First-principles data

| formula | case | method | remark | result |
|---|---|---|---|---|
| Ge(111), with one H on each top Ge atom | etch step (*Ge)GeH2F + HCl(g) → *GeH + GeH2ClF(g) (HCl breaking the last Ge-Ge back bond), 1.25 nm² cell | RPBE//r²SCAN+rVV10 | r2SCAN+rVV10 missed its lab check on barriers | energy barrier from the adsorbed reactants to the transition state 1.60 eV; transition-state energy relative to the separated reactants 1.54 eV; activation energy of the reverse reaction starting from the adsorbed products 1.74 eV |
| fourth transition state in the aqueous cleavage of the Si-Si bond of SiF3-Si(OH)3 (a cluster model of silicon) by HF2⁻ | 3 further explicit waters, etchant at 1 mol/L, associative path; at this point: 2 H transfers | B3LYP-D4/C-PCM | - | Si–Si distance to the leaving group 4.572 Å; imaginary frequency magnitude 482 cm^-1 |